First-principles data

formula; symmetry; system; functional; remark; result
Ir; Fm-3m; free-standing 0.68 nm thick (110) film, 5 atomic layers, with 9.5 F atoms/nm² adsorbed in an ordered layer on the top face, 300 K, current along [1-10]; PBEsol on rescaled r2SCAN geometries; "not checked against measurements; functionals differ widely on its moments"; "ballistic conductance per unit width 13.7 G₀/nm; ballistic conductance per unit area 1.57 ×10¹⁵ S/m²; Sharvin conductance per unit area relative to the bulk value 0.766; conductivity ratio σ/σ_bulk assuming equal, constant relaxation times 0.468; ballistic conductance relative to the clean film along the same crystal direction 0.888"
CoSi2; Fm-3m, no. 225; free-standing 1.23 nm thick (111) film, atomic layers: 12, termination: Si on Co (both surfaces), as-cut outer layer spacing: 0.77 Å, adsorbate: Cl (ordered, top surface), coverage: 8.2 atoms/nm², temperature: 300 K, current direction: [1-21]; RPBE on rescaled r2SCAN geometries; not checked against measurements; "ballistic conductance per unit width at E − E_F = -0.2 eV 12.5 G₀/nm; ballistic conductance per unit width at E − E_F = -0.1 eV 12.0 G₀/nm; ballistic conductance per unit width at E − E_F = +0.1 eV 9.65 G₀/nm; ballistic conductance per unit width at E − E_F = +0.2 eV 8.44 G₀/nm"
Ag; Fm-3m; free-standing 1.19 nm thick (111) film, 5 atomic layers, 300 K, current along [1-21]; RPBE on rescaled r2SCAN geometries; not checked against measurements; "ballistic conductance per unit width 13.1 G₀/nm; ballistic conductance per unit area 0.835 ×10¹⁵ S/m²; Sharvin conductance per unit area relative to the bulk value 1.01; conductivity ratio σ/σ_bulk assuming equal, constant relaxation times 0.982"
Os; P6_3/mmc, no. 194; free-standing 1.78 nm thick (11-20) film, d = 13 ML, current parallel to [0001], T = 300 K; r²SCAN; "not checked against measurements; the relaxation wasn't fully converged; magnetic here, unlike the bulk, perhaps spuriously; functionals differ widely on its moments"; "ballistic conductance per unit width at E − E_F = -0.2 eV 23.4 G₀/nm; ballistic conductance per unit width at E − E_F = -0.1 eV 22.2 G₀/nm; ballistic conductance per unit width at E − E_F = +0.1 eV 21.5 G₀/nm; ballistic conductance per unit width at E − E_F = +0.2 eV 20.7 G₀/nm"